We ran r2SCAN+rVV10 on one ruthenium atom on free-standing monolayer 1H-WS2 with a vacancy of one tungsten and three of its sulfur neighbours (cut from the upper face) (where it lands from above, in a periodic sheet of 77 atoms) and found that its HOMO level, with the atom-side vacuum level as zero is -5.56 eV and its E_LUMO − E_vac (atom side) is -5.14 eV.

When tetragonal (P42/nmc) ZrO2 with Mg on 3.12% of the cation sites and compensating vacancies on 1.56% of the O sites (clamped to the polar phase's (001) plane at -1% biaxial strain, in its own lowest orientation, one quasi-random Zr31MgO63 cell) is calculated with r2SCAN meta-GGA (remark: the same calculation in r2SCAN+rVV10 missed its lab check), the one third of the trace of the static dielectric tensor at fixed strain is 49.4, the clamped out-of-plane static dielectric constant with the c axis lying in the film plane is 68.0, the smallest principal component of the clamped static dielectric tensor is 18.8, the intermediate principal value of the clamped static dielectric tensor is 59.6 and the greatest principal value of the static relative permittivity tensor at zero strain change is 69.7.

We ran RPBE//rev-vdW-DF2 on the reaction RuO2* → RuO* + O* on Ru(0001) precovered with 3.9 C per nm² (1.02 nm² cell) (remark: the search may have missed a lower arrangement of the layer; the clean surface was searched harder than the layer) and found that its ΔΔE_TS (covered − clean, each vs. gas phase) is 0.17 eV.

When gaseous Mo(C2H4)(CO)4⁻ (anion of: tetracarbonyl(ethylene)molybdenum) is calculated with ωB97M-V//ωB97X-D3(BJ), the ground-state 2S + 1 value is 2.

When the carbon–manganese neutral-atom pair in isolation (lowest electronic state found, relative to the separate atoms) is calculated with scalar-relativistic CCSD(T) (remark: not checked against measurements), the interaction energy at a separation of 0.1 Å is 10766.1 eV, the interaction energy at a separation of 0.125 Å is 7521.7 eV, the interaction energy at a separation of 0.15 Å is 5500.5 eV, the interaction energy at a separation of 0.2 Å is 3171.6 eV, the interaction energy at a separation of 0.25 Å is 1958.2 eV and the interaction energy at a separation of 0.3 Å is 1282.2 eV.

We ran CCSD(T)//ωB97X-D3(BJ) on the gas-phase dissociative electron attachment e⁻ + Et2O → CH3CHOCH2CH3 + H⁻ (parent molecule: diethyl ether) (remark: not checked against measurements) and found that its thermochemical reaction threshold ΔE(0 K) is 3.31 eV.

We ran r2SCAN on r2SCAN+rVV10 geometries on one CO2 molecule in hydrogenated a-SiCN containing 39 atom % H (Si36N22C28H54 supercell) (at one cell's lowest site, centred 2.77 Å from the nearest atom of the undisturbed glass, closest contact O to H 2.52 Å) (remark: not checked against measurements; the glass is a bond-switching model; for the intact gas, which may also react with the glass) and found that its insertion energy (from the gas phase, negative when bound) is -0.18 eV.

When a C atom (bonded to 1 H at 1.11 Å and 3 Si at 1.82 to 1.86 Å; bonded to the added H; 1.4 Å into the 4H-SiC from the interface at the Si face (0001) of 4H-SiC) at a regular C-C bond with added H (charge 0; spin moment 1 μB; 1.0 Å into the 4H-SiC from the interface at the Si face (0001) of 4H-SiC) in a stack of SiO2/4H-SiC (polar faces, model 4) is calculated with PBEsol ΔSCF on HSE06 geometries (remark: atoms' shifts narrowly missed their lab check; one small model of the interface; the mean of any spin-split line; the passivant doesn't stay bonded at the defect; the named bond stays whole, and another breaks), the change in the same atom's C 1s binding energy on introducing the defect is -0.98 eV.

We ran r2SCAN meta-GGA on Cu substituting for Ta in amorphous TaN (mean over sites) (remark: not checked against measurements; a learned potential made the glass; some hops differ from the host atom's; only 1 site gave a value; sites were chosen for an easy hop of the host's atom) and found that its solute–vacancy binding energy for an adjacent Ta vacancy (positive = attraction) is 0.13 eV.

We ran r2SCAN+rVV10 on the etch step *PtF4 + *F → PtF5(g) (the Pt is an adatom, and takes F from the terrace) on (111) surface of platinum carrying 3.7 F per nm² on the terrace (1.07 nm² cell) (remark: not checked against measurements; its electronic state is in doubt; other bonds change too; the open-shell product is less sure) and found that its net reaction energy after product desorption is 4.41 eV, its product desorption energy is 4.39 eV and its desorption energy of the gaseous product from its lowest adsorbed form found is 3.77 eV.

When the reaction Al(N(CH3)2)* → Al* + N(CH3)2* on Al-terminated Al3Ti(110) is calculated with rev-vdW-DF2 (remark: this method missed its lab check), the reaction barrier measured from the adsorbed reactant is 0.66 eV.

We ran ωB97M-V//ωB97X-D3(BJ) on the gas-phase dissociation Ru(CO)3(N2)⁺ → Ru(CO)2(N2)⁺ + CO (remark: not checked against measurements; unsure, as CCSD(T) disagrees) and found that its E_diss at 0 K is 1.56 eV.